* amorphous In-Ga-Zn oxide (In:Ga:Zn = 4:1:1), O atom (bonded to 4 In; 3.46 Å from the defect) at interstitial H (charge +1; as a hydroxyl; nearest metals In at 2.7 Å, Zn at 2.7 Å, Zn at 2.8 Å, In at 2.8 Å and In at 2.9 Å): HSE06 on r²SCAN geometries (remark: such values missed their lab check; a learned potential made the glass) quadrupole coupling C_Q of ¹⁷O 1.75 MHz
* atomically adsorbed hydrogen on I-covered NiSi2(111) (Si-terminated, initial I coverage 6.1 per nm²), slab cell with a surface area of 1.15 nm²: RPBE//rev-vdW-DF2 (remark: the same calculation in rev-vdW-DF2 missed its lab check on clean surfaces) formation energy (against H2(g)) -0.12 eV, change in adsorption energy from the clean surface (positive if weaker) 0.10 eV
* adsorbed CH3CH(CH3)OH on Si/Ti-terminated Ti5Si3(0001): optB88-vdW//rev-vdW-DF2 (remark: the same calculation in rev-vdW-DF2 missed its lab check; the program warned about an electronic state) adsorption energy (negative if bound) -1.27 eV, formation energy (against CH4(g), H2O(g) and H2(g)) 0.85 eV
* wurtzite AlN in P63mc, B on Al's site next to Ca on Al's site, charge +1, spin 1, about C1 symmetry: r²SCAN on HSE06 geometries net spin on all the Al atoms 0.00 electrons, net spin on all the B atoms 0.00 electrons, net spin on all the Ca atoms 0.05 electrons, net spin on all the N atoms 1.96 electrons
* the gas-phase abstraction MoO2(acac)2 + CH3 → MoO2(CH3C(O)CHC(CH2)O)(acac) + CH4, acac: acetylacetonate: transition-state theory with Eckart tunneling on ωB97M-V//ωB97X-D3(BJ) (remark: not checked against measurements) log10 of the rate constant in cm³ molecule⁻¹ s⁻¹ (100 °C, high-pressure limit) -18.0, log10 of the rate constant in cm³ molecule⁻¹ s⁻¹ (200 °C, high-pressure limit) -17.2, log10 of the rate constant in cm³ molecule⁻¹ s⁻¹ (300 °C, high-pressure limit) -16.5, log10 of the rate constant in cm³ molecule⁻¹ s⁻¹ (400 °C, high-pressure limit) -16.1
* adsorbed N on the stepped (10-15) face of Ru, 1.0 × 10¹⁴ N atoms/cm², lowest-energy position: rev-vdW-DF2 vibrational frequency of N in the fixed host (lowest of three modes) 478 cm⁻¹, vibrational frequency of N in the fixed host (middle of three modes) 488 cm⁻¹, vibrational frequency of N in the fixed host (highest of three modes) 534 cm⁻¹
* the gas-phase ligand exchange Ir(hfac)(CO)2 + Zn(C2H5)2 → Ir(C2H5)(CO)2 + Zn(C2H5)(hfac), hfac: hexafluoroacetylacetonate: PW6B95-D3(BJ)//ωB97X-D3(BJ) (remark: not checked against measurements) reaction enthalpy at 298 K 8.1 kJ/mol
* reaction RuCp2* → Ru(Cp)* + (Cp)* on Al-terminated RuAl(100) precovered with 22.3 Ru per nm², slab cell with a surface area of 1.61 nm²: harmonic transition-state theory on r²SCAN+rVV10//rev-vdW-DF2 (remark: the same calculation in rev-vdW-DF2 missed its lab check on clean surfaces' barriers; may include the slab's own magnetism; the program warned about an electronic state; the search may have missed a lower arrangement of the layer; may be too fast, as any rise to the separated fragments isn't counted) log10 of the reaction probability per collision from the gas (300 °C) 0.0
* C in Fd-3m, sulfur-vacancy complex, charge -1, spin 1/2, about D3d symmetry, nucleus: C with 4 C at 1.52 to 1.55 Å, 2.67 Å from the atom with the most spin, mean of 12 alike: PBEsol on HSE06 geometries isotropic ¹³C hyperfine coupling a -3.01 MHz, axial ¹³C hyperfine coupling b (A∥ = a + 2b) 0.36 MHz, net spin on the atom (in its Voronoi cell) 0.001 electrons
* an O vacancy with added N near the interface of Al2O3 on Al0.25Ga0.75N(0001), 0.8 Å into the amorphous Al2O3 from interface 1, the Ga face, (0001), of Al0.25Ga0.75N against Al2O3: DFT-r2SCAN (remark: one site in one model; a nearby site is lower; a lower state of another sort isn't counted; a lower structure may be missing; not checked against measurements) passivation reaction energy (negative if exothermic) exchanging atoms with N2 molecules (Fermi level at mid-gap of Al0.25Ga0.75N) 0.19 eV, passivation reaction energy (negative if exothermic) from NH3, releasing 3/2 H2 (Fermi level at mid-gap of Al0.25Ga0.75N) 1.18 eV
* GeS2 in the amorphous state, reaction Ge-S + HBr → Ge-Br + H-S of one molecule with one Ge-S bond, at a typical Ge–S–Ge linkage of 106°, breaking bond 2.22 Å, target Ge bonded to 4 S, leaving S to 2 Ge: r²SCAN+rVV10 (remark: a learned potential made the glass; the highest of 2 saddles) zero-point correction to the transition-state energy (relative to the free gas and the empty glass) 0.03 eV
* θ-Al2O3 in C2/m, defect pair of hafnium on the aluminum site and nitrogen on the oxygen site, charge -1, spin 1/2, on the Al site with 6 O at a mean 1.93 Å and the O site with 4 Al at a mean 1.93 Å, about Cs symmetry, nucleus: O with 3 Al at 1.78 to 1.83 Å, 3.2 Å from the atom with the most spin: DFT-HSE06 principal ¹⁷O hyperfine value (smallest in size) -96.6 MHz, principal ¹⁷O hyperfine value (middle in size) -97.6 MHz, principal ¹⁷O hyperfine value (largest in size) -126 MHz, core-polarization part of the isotropic ¹⁷O hyperfine coupling 5.82 MHz
* anatase TiO2 in I41/amd, Gd on Ti's site: DFT-HSE06 (remark: a further charge may be stable; not checked against measurements) lowest stable charge -1 e
* gaseous NI, name: nitrogen monoiodide: binary-encounter-Bethe (BEB) theory on G0W0 levels//ωB97X-D3(BJ) (remark: this method missed its lab check) peak total electron-impact ionization cross section 6.75 Å²
* reaction SiHCl3* → SiHCl2* + Cl* on Si-terminated IrSi(011) (axes b < a < c) precovered with 3.8 PF3 per nm², slab cell with a surface area of 1.57 nm²: harmonic transition-state theory on RPBE//rev-vdW-DF2 (remark: a lower path, on which other bonds change too, may exist; may be too fast, as any rise to the separated fragments isn't counted) log10 of the reaction probability per collision from the gas (300 °C, if the layer doesn't block it) -25.3
* Cl-doped amorphous Ga-Zn-O (one Cl_O, Ga:Zn = 5:1), O site, d(Ga–O) = 1.79, 1.88, 1.91 Å in the defect-free cell: DFT-r2SCAN (remark: a learned potential made the glass; not checked against measurements; one site in one model; the ion has left its site, so it's more like an interstitial near a neutral vacancy) transition level below conduction band (+1/-1) 0.45 eV
* monoclinic Ga2O3, nickel on the gallium site, octahedral Ga position, defect charge +1, N_defect = 1 x 10^20 cm^-3, carrier scattering of phonons omitted: HSE06 (partly with r²SCAN force constants) + T-matrix and Boltzmann transport (remark: the same calculation in r2SCAN missed its lab check on dopants that give free carriers; the defect's scattering is probably a little low; the change in the bonds probably reaches beyond the atoms calculated; the longest shear waves are probably too slow) mean phonon-defect scattering rate from the force-constant change alone (1 THz) 0.11 ns⁻¹
* the reaction SiH3Cl* → SiH3* + Cl* on Ni/Si-terminated NiSi(111) precovered with 1.9 Me-amd per nm², 1.54 nm² cell, Me-amd: N,N'-dimethylacetamidinate: RPBE//rev-vdW-DF2 (remark: the saddle has no imaginary mode on a rigid slab; the layer rearranges into a higher form than its reference, and a lower one may exist; the search may have missed a lower arrangement of the layer; a lower path, on which other bonds change too, may exist; the barrier may be too low, as DFT didn't follow the whole path; getting through the layer probably has a higher barrier) energy of the transition state relative to the gas-phase reactant 0.56 eV
* polar orthorhombic (Pca21) HfO2 with Gd on 6.25% of the cation sites and compensating vacancies on 1.56% of the O sites, (111) film at +2% biaxial strain, one quasi-random Hf30Gd2O63 cell, uniform polarization reversal with oxygen crossing the cation planes, through Pbcm: DFT-r2SCAN (remark: not checked against measurements) switching barrier 182.0 meV per formula unit, energy of the reversed state relative to the start, with the dopants left in place -1.4 meV per formula unit, spontaneous polarization (half the charge switched along c) 72.1 μC/cm²
* β-Si3N4, defect pair of aluminum on the silicon site and a nitrogen vacancy, q = -1, point group Cs: PBEsol at r²SCAN's lattice mean distance from Al to 3 N neighbours (for the defect's Al) 1.882 Å
* SiH4* on Si-terminated C54-TiSi2(111) precovered by F* at 15.4 nm⁻², slab cell with a surface area of 1.36 nm²: rev-vdW-DF2 (remark: the surface itself rearranges; the layer rearranges into a lower form than its reference; the layer has a lower arrangement that the search missed; may include a further rebuilding of the surface) longest Si-H bond length within the adsorbate 1.50 Å
* Br-terminated Si(100)-(2×1) (one Br per dimer atom), etch step (*Si)2(*SiBr)SiBr + NH3(g) → (*Si)2(*SiBr)Si(NH2) + HBr(g) (NH3 replacing Br), A_cell = 1.18 nm²: rev-vdW-DF2//r²SCAN+rVV10 (remark: not checked against measurements) adsorption energy before reaction (negative if bound) -0.17 eV, reaction energy (from the separated reactants to the separated products) 0.42 eV, reaction energy (from the separated reactants to the adsorbed products, before desorption) 0.21 eV, desorption energy of the gaseous product 0.21 eV
* diamond-cubic Ge in Fd-3m, C on Ge's site next to a vacancy of Ge, at the measured lattice, charge -1, spin 1/2, about Cs symmetry, nucleus: C with 3 Ge at 1.99 to 2.00 Å, part of the defect and with the most spin: DFT-HSE06 (remark: sensitive to the k-mesh) principal ¹³C hyperfine value (smallest in size) 44.9 MHz, principal ¹³C hyperfine value (middle in size) 44.9 MHz, principal ¹³C hyperfine value (largest in size) 205 MHz, core-polarization part of the isotropic ¹³C hyperfine coupling -65.1 MHz
* In2O3 in the amorphous state, In atom (bonded to 6 O; 3.02 Å from the defect) at interstitial H (charge -1; as a hydroxyl; nearest metals In at 2.5 Å, In at 2.6 Å, In at 2.8 Å, In at 2.8 Å and In at 3.0 Å): LAK on r²SCAN geometries (remark: such values missed their lab check, which had only other elements; a learned potential made the glass; it may ionize in a larger cell; metals trap two of the electrons, and in HSE06 such forms are almost never as stable as charge +1; includes a lasting rearrangement of the glass) quadrupole coupling C_Q of ¹¹⁵In -234 MHz